A Ga atom (bonded to 5 O; 3.29 Å from the defect) at an O vacancy holding one H (charge -1; as H on metal; the missing O was bonded to 2 Ga and 1 Zn; nearest metals Ga at 1.7 Å, Zn at 2.0 Å, Ga at 2.5 Å, Zn at 3.0 Å and Ga at 3.1 Å) in amorphous Ga-Zn-O with Ga:Zn = 2:1 was studied in LAK on r²SCAN geometries (remark: such values missed their lab check; a learned potential made the glass; metals trap two of the electrons), where its nuclear quadrupole coupling constant C_Q of ⁷¹Ga equals 10.6 MHz. Ca diffusing interstitially in zinc blende GaAs in No. 216 (path: the lowest for long-range travel, charge +2) was studied in r2SCAN (remark: this method missed its lab check), where its migration volume (positive if pressure raises the barrier) equals 7.2 Å3, its slope of migration energy vs. tensile biaxial strain in the (001) plane equals -37 meV/%, its lower limit over orientations of the slope of hopping barrier versus tensile strain, uniaxial loading along [110] equals -66 meV/% and its largest (most positive) strain coefficient of the migration energy among orientations, under uniaxial tension along [110] equals 29 meV/%. Within ωB97X-D3(BJ), the abstraction WBr5(g) + GeH3(g) → WBr4(g) + GeH3Br(g) is found to have a r(W–Br) of the reacting bond in the first reactant of 2.39 Å, a W-Br Mayer BO (reacting bond, reactant 1) of 1.20 and a q(W) (Hirshfeld, reactant 1) of 0.39 e. Ca_Al-H_i in w-AlN (ground-state structure at each charge state q) was studied in HSE06 (remark: not checked against measurements), where its (+1/0) charge transition level above the VBM at -1.5% hydrostatic volume change equals 0.499 eV, its (+1/0) charge transition level above the VBM at +1.5% hydrostatic volume change equals 0.505 eV, its defect level E(+1/0) − Ev, (001) biaxial strain of -2% equals 0.698 eV, its defect level E(+1/0) − Ev, (001) biaxial strain of +2% equals 0.309 eV, its defect level E(+1/0) − Ev in the most stable orientation, uniaxially stressed along [100] to -1% strain equals 0.542 eV and its defect level E(+1/0) − Ev in the most stable orientation, uniaxially stressed along [100] to +1% strain equals 0.466 eV. the reaction Si2Cl6* → SiCl2SiCl3* + Cl* on Si-terminated C54-TiSi2(111) precovered with 3.3 (Cp) per nm² (1.82 nm² cell) was studied in RPBE//rev-vdW-DF2 (remark: the barrier may be too high, as the path starts above the reactants' lowest state; the barrier may be too low, as DFT didn't follow the whole path; the reactant is unbound in this method, so this means little), where its forward barrier Ea,fwd, referenced to the adsorbed reactant equals 2.15 eV. Within HSE06 on r²SCAN geometries, an O atom (bonded to 3 In and 1 Ga; 3.62 Å from the defect) at interstitial H (charge +1; as a hydroxyl; nearest metals In at 2.4 Å, In at 2.4 Å, In at 2.7 Å, Ga at 2.7 Å and Ga at 2.9 Å) in amorphous In-Ga-O with In:Ga = 2:1 (remark: such values missed their lab check; a learned potential made the glass) is found to have a ¹⁷O quadrupole coupling C_Q (eQV_zz/h) of -3.49 MHz. The reaction O-H* + MoF6 → O-MoF5* + HF (first ligand exchange) on hydroxyl-covered α-Al2O3(0001) surface bearing 15.3 bridging OH groups nm⁻² (slab model with a 1.37 nm² lateral cell) was studied in ωB97M-V//r²SCAN+rVV10 (remark: r2SCAN+rVV10 missed its lab check on barriers), where its reverse barrier (largest rise from a minimum to a saddle) equals 0.93 eV. the NH/CoAl(110) adsorption system (Al/Co-terminated, 6.6 Al(CH3)/nm² preadsorbed) (slab area 0.91 × 10⁻¹⁴ cm² per cell) was studied in rev-vdW-DF2 (remark: an adsorbed state may be short-lived), where its minimum adsorbate–surface N–Al distance equals 1.84 Å, its minimum adsorbate–surface N–Co distance equals 1.95 Å and its d_N–H of the adsorbed species equals 1.02 Å. An O atom (neighbours In at 2.11 Å (which has 5 O), In at 2.14 Å (5 O), In at 2.33 Å (6 O), In at 2.39 Å (6 O); 2.53 Å from the defect) at an O vacancy (charge +2; the missing O was bonded to 3 In; nearest metals In at 2.3 Å, In at 2.3 Å, In at 2.6 Å, In at 3.0 Å and In at 3.5 Å) in In2O3 with an amorphous structure (broadened by 1 eV, energy scale aligned to the experimental peak of ZnO) was studied in r²SCAN with half a core hole (remark: not checked against measurements; a learned potential made the glass; includes a lasting rearrangement of the glass), where its O K-edge XAS peak cross-section (1st of 3 peaks) equals 1.11 Mb, its cross section at the 2nd of 3 maxima in the O K-edge NEXAFS equals 0.89 Mb and its σ_peak (O K-edge XAS, peak 3 of 3) equals 0.67 Mb. Within r²SCAN+rVV10, the polar Pca2₁ phase of Hf0.5Zr0.5O2 with 3.12 cat.% Sr and compensating vacancies on 1.56% of O sites ((001) epitaxial film, biaxial strain of -1%, alloy modelled by one Zr16Hf15SrO63 SQS, spatially uniform switching via a tetragonal structure) (remark: not checked against measurements) is found to have a ferroelectric switching barrier of 57.4 meV per formula unit, an energy of the switched state relative to the initial state, with the dopant sites unchanged of 33.0 meV per formula unit and a spontaneous polarization Ps (half the switched charge along c) of 51.4 μC/cm2. the gas-phase ligand exchange Cu(dmap)2 + SiH2Cl2 → CuH(dmap) + SiHCl2OCH(CH2N(CH3)2)(CH3) (dmap: 1-dimethylamino-2-propoxide) was studied in transition-state theory with Eckart tunneling on PBE0-D3(BJ)//ωB97X-D3(BJ) (remark: not checked against measurements; overstated, as the saddle lies below the reactants), where its base-10 logarithm of the limiting high-pressure rate constant k∞ in cm³ molecule⁻¹ s⁻¹ at 100 °C equals -11.5, its base-10 logarithm of the limiting high-pressure rate constant k∞ in cm³ molecule⁻¹ s⁻¹ at 200 °C equals -12.5, its base-10 logarithm of the limiting high-pressure rate constant k∞ in cm³ molecule⁻¹ s⁻¹ at 300 °C equals -13.2 and its base-10 logarithm of the limiting high-pressure rate constant k∞ in cm³ molecule⁻¹ s⁻¹ at 400 °C equals -13.7. Within LAK on r²SCAN geometries, an O atom (bonded to 1 In and 2 Ga; 3.93 Å from the defect) at interstitial H (charge -1; as a hydroxyl; nearest metals Ga at 2.4 Å, Ga at 2.5 Å, In at 2.6 Å, Ga at 3.0 Å and Ga at 3.1 Å) in amorphous In-Ga oxide (In:Ga = 1:5) (remark: such values missed their lab check; a learned potential made the glass; metals trap two of the electrons, and in HSE06 such forms are almost never as stable as charge +1) is found to have a ¹⁷O quadrupole coupling C_Q (eQV_zz/h) of 4.13 MHz. A Zn atom (neighbours O at 1.92, 2.00 and 2.01 Å; nearest metal Ga at 2.89 Å; 1.97 Å from the defect) at an O vacancy holding one H (charge 0; as H on metal; the missing O was bonded to 1 Ga and 2 Zn; nearest metals Zn at 1.8 Å, Ga at 1.9 Å, Zn at 2.0 Å, Zn at 2.7 Å and Zn at 3.3 Å) in amorphous InGaZnO4 was studied in HSE06 on r²SCAN geometries (remark: a learned potential made the glass; it may ionize in a larger cell; this form is never the stable one in HSE06), where its s-projected atomic spin population (PAW sphere) equals 0.017 electrons, its p component of the local spin magnetization in the PAW sphere equals 0.026 electrons and its local d spin magnetization in the PAW sphere equals 0.012 electrons. Within harmonic transition-state theory on rev-vdW-DF2, SiH2I2(ads) → SiHI2(ads) + H(ads) on Si-terminated Mo3Si(110), PF3-precovered at 3.7 nm⁻² (slab area 1.35 × 10⁻¹⁴ cm² per cell) (remark: this method missed its lab check on clean surfaces' barriers; the layer rearranges into a higher form than its reference, and a lower one may exist; an adsorbed state may be short-lived; the saddle is mainly another motion than the bond's breaking) is found to have a log₁₀(k_−1/s⁻¹), reverse step, per site with θ = 1 for each reacting adsorbate, T = 300 °C of 9.2. a Si vacancy with added 3 H near the interface of Si3N4 on Si(001) (3.8 Å from interface 1 on the Si side) was studied in HISS (remark: one site in one model; the defect moves or rebonds away from this site; includes a wider rearrangement of the stack; its rebonding leaves an atom further out short of a bond; not checked against measurements), where its energy released on binding 3 free H atoms at constant charge -1 equals 8.85 eV. Within r²SCAN on HSE06 geometries, N on O's site next to N on O's site in HfZrO4 in Pc (polar orthorhombic phase, Hf and Zr in alternate (001) planes, charge -1, spin 1/2, on the O site with 2 Hf and 1 Zr at a mean 2.11 Å and the O site with 2 Hf and 2 Zr at a mean 2.19 Å, about C1 symmetry, nucleus: N with 2 Zr at 2.09 to 2.20 Å and 2 Hf at 2.11 to 2.18 Å, part of the defect, 2.84 Å from the atom with the most spin) (remark: this charge is never the stable one) is found to have a ¹⁴N nuclear quadrupole coupling constant of -1.03 MHz and a local spin population from Voronoi analysis of 0.073 electrons. an interfacial Si dangling bond with two Si and one Ge neighbours at HfO2/SiO2 on Si0.75Ge0.25(001) coherently strained to Si (0.4 Å into the Si0.75Ge0.25 from interface 1, the upper (001) face of Si0.75Ge0.25 against SiO2, total charge 0, reaction: Si• + HF → Si-F + H) was studied in LC-ωPBE (remark: one path at one site in one model; not checked against measurements), where its reaction energy at infinite separation of reactants and products equals 0.09 eV. The reaction Si-O + H2 → Si-H + H-O of one molecule with one Si-O bond in amorphous Al2SiO5 (at one 1.61 Å bond picked for a low product, with the attacked Si bonded to 4 O, and the leaving O to 1 Si and 1 Al at an angle of 113° to the bond, at the transition state) was studied in r²SCAN+rVV10 (remark: a learned potential made the glass; other bonds change too; the highest of 2 saddles), where its Bader charge on Si at the site of attack equals 3.18 e, its net atomic charge of the leaving O from Bader analysis equals -1.52 e, its Bader charge on the attacking H atom of the molecule equals -0.54 e and its Bader charge of the transferred hydrogen equals 0.49 e. An O atom (bonded to 3 In; 2.98 Å from the defect) at interstitial H (charge -1; as a hydroxyl; nearest metals In at 2.5 Å, In at 2.5 Å, In at 2.5 Å, Ga at 2.9 Å and Ga at 3.1 Å) in amorphous In-Ga-O with In:Ga = 1:2 was studied in r2SCAN (remark: not checked against measurements; a learned potential made the glass; metals trap two of the electrons, and in HSE06 such forms are almost never as stable as charge +1; includes a lasting rearrangement of the glass; without the cell's charged background, about 0.2 eV higher per unit of positive charge; with the core hole its sign may differ), where its initial-state contribution to the O 1s binding energy shift from the average over O atoms in the defect-free film equals 0.05 eV and its initial-state chemical shift of the O 1s XPS binding energy from the same atom's defect-free value equals 0.09 eV. Within CCSD(T)//ωB97X-D3(BJ), the gas-phase dissociation Nb(NtBu)Br → Nb(NtBu) + Br (remark: not checked against measurements; some of this molecule's thresholds have a large triples correction) is found to have a bond dissociation energy at 0 K of 4.12 eV. the aqueous cleavage of the Si-As bond of SiH2(OH)-AsH2 (a cluster model of arsenic-doped silicon) by OH⁻ with N(CH3)4⁺ (3 further explicit waters, etchant at 1 mol/L, its parts already together, associative path) was studied in ωB97M-V/SMD//B3LYP-D4 (remark: this method missed its lab check), where its electronic energy of the reactant complex relative to the isolated reactants equals -77.8 kJ mol⁻¹, its electronic energy of the first transition structure (Si–O formation accompanied by H transfer) measured from the reactants at infinite separation equals -24.0 kJ mol⁻¹, its electronic energy of formation of the first intermediate (adduct) from the isolated reactants equals -74.3 kJ mol⁻¹, its electronic energy of TS2 (Si-As bond cleavage) relative to the separated reactants equals -75.8 kJ mol⁻¹, its electronic energy of IM2 (bond cleaved, new group attached to the centre) with respect to the isolated reactants equals -107.4 kJ mol⁻¹ and its third-step (H transfer) transition-state electronic energy relative to the reactants at infinite separation equals -75.4 kJ mol⁻¹. CH3CH2OH(ad) → CH2CH2OH(ad) + H(ad) on EtCp/Ir(111) (EtCp precoverage 1.9 × 10¹⁴ cm⁻²) (slab area 1.61 × 10⁻¹⁴ cm² per cell) was studied in RPBE//rev-vdW-DF2 (remark: not checked against measurements), where its energy change of the surface reaction, each species adsorbed on its own equals 0.22 eV. a single W adatom on Rh(111) under 3% of biaxial tension was studied in PBEsol, where its nearest-neighbour distance to Rh at the preferred adsorption site equals 2.28 Å, its height above the topmost atom of the clean surface at the most stable adsorption site equals 1.49 Å, its net Bader charge at the lowest-energy adsorption site equals 0.76 e, its unsigned Hirshfeld spin moment of the adatom in its ground-state adsorption site equals 0.00 μ_B and its energy cost of moving from the fcc to the hcp hollow equals -0.154 eV. The reaction O-GaMe2* + Me2NNH2 → O-GaMe(NHNMe2)* + CH4 (co-reactant's ligand exchange; following O-H* + GaMe3 → O-GaMe2* + CH4; the grafted Ga is bonded to one O and one OH of the surface) on α-cristobalite SiO2(101) with 4.9 single silanols per nm² (1.63 nm² cell) was studied in r²SCAN+rVV10, where its vacuum-aligned highest occupied eigenvalue of the slab in the final state without any gas-phase product equals -5.94 eV, its slab LUMO energy relative to vacuum after the reaction step (any gaseous product removed) equals -1.17 eV and its change in outward dipole moment per cell from the pre-reaction to the post-reaction surface (any gaseous product removed) equals 0.74 e Å. H interstitial near the interface of SiO2 and Si0.75Ge0.25(110) strained to Si (9.5-Å depth in Si0.75Ge0.25 relative to interface 2, 2 Si first neighbours at q = +1 versus 1 at q = -1) was studied in TASK (remark: one site in one model; the same calculation in HSE06 missed its lab check), where its effective Hubbard correlation energy U of the defect at charge 0 equals -0.40 eV. Within PBEsol ΔSCF on r²SCAN+rVV10 geometries, a surface O atom (bonded to H and 3 Zn; donating an H bond to O; 1.7 Å below the adsorbate-free surface's top heavy atom) beside the adsorbed product of the step O-H* + TiCl4 → O-TiCl3* + HCl on hydroxylated wurtzite ZnO(10-10) with 3.0 terminal OH, 3.0 bridging OH and 3.0 H2O per nm² (at a coverage of 0.75/nm²) (remark: its lab check passed, but had no case like this; the product may have lower forms) is found to have an O 1s BE (vs. E_vac of the adsorbate-free surface, one-point calibration to experiment) of 536.79 eV and an O 1s binding energy shift relative to the substrate peak of 1.74 eV. Within PBEsol on r²SCAN+rVV10 geometries, a vacuum-separated ZrO2 (101) slab containing 6 cation planes and constructed from the tetragonal structure (space group P42/nmc) (indexed on a 3.6 × 3.6 × 5.2 Å cell, with 2 H2O taken up on each face, doped with 1 Si for Zr per 45 Å² cell, dopants in the outermost cation layer) (remark: not checked against measurements; sensitive to the arrangement of H) is found to have a vacuum-level step change ΔΔE_vac (doped minus undoped, dopant side minus opposite side) of 0.07 eV. interstitial O near the interface of amorphous HfO2 on amorphous In3GaZn2O8 (5.1 Å into the amorphous HfO2 from interface 1, bonded to 3 Hf + 1 O at charge +2, bonded to 3 Hf at charge -2) was studied in HSE06 (remark: one site in one model; the defect moves or rebonds away from this site), where its net spin polarization N↑ − N↓ in charge state -2 equals 0.00 μ_B, its d(O–Hf), shortest bond of the O atom, q = -2 equals 2.076 Å and its IAO charge of the O atom, charge state -2 equals -0.80 e. Within transition-state theory with Eckart tunneling on r²SCAN-D4//ωB97X-D3(BJ), gas-phase ligand exchange between Ta(CH3O)2(CH3)3 and Al(CH3)3 to form Ta(CH3O)(CH3)4 and Al(CH3O)(CH3)2 (remark: not checked against measurements) is found to have a base-10 logarithm of the limiting high-pressure rate constant k∞ in cm³ molecule⁻¹ s⁻¹ at 100 °C of -18.5, a base-10 logarithm of the limiting high-pressure rate constant k∞ in cm³ molecule⁻¹ s⁻¹ at 200 °C of -17.6, a base-10 logarithm of the limiting high-pressure rate constant k∞ in cm³ molecule⁻¹ s⁻¹ at 300 °C of -17.0 and a base-10 logarithm of the limiting high-pressure rate constant k∞ in cm³ molecule⁻¹ s⁻¹ at 400 °C of -16.5. Within HSE06, an As vacancy with added F near the interface of Al2O3 on In0.5Ga0.5As(001) terminated by arsenic (1.1 Å into the In0.5Ga0.5As from its upper (001) interface with Al2O3, arsenic-terminated (interface 1)) (remark: one site in one model; one charge is only metastable; this method missed its lab check) is found to have a +2/+1 CTL relative to the In0.5Ga0.5As VBM of 0.73 eV. Within r²SCAN+rVV10, a freestanding (001)-oriented monoclinic Hf0.5Zr0.5O2 (P21/c) thin film with a thickness of 6 cation layers (Hf/Zr alternating planes, 2×1 cell, bare surfaces, 1 Sr_Hf and 1 V_O per 53 Å² cell, dopants in the central layers) (remark: not checked against measurements) is found to have a ΔE_sol (host + rock-salt SrO → doped host + monoclinic HfO2) of 1.112 eV per Sr. Within HISS, F_N-Mn_Ga in wurtzite GaN (spin magnetic moments of 4 and 5 μB in charge states +2 and +1, respectively) (remark: this method missed its lab check) is found to have a (2+/1+) thermodynamic transition level above the valence band edge of 0.77 eV and a (2+/1+) thermodynamic transition level below the conduction band edge of 3.28 eV.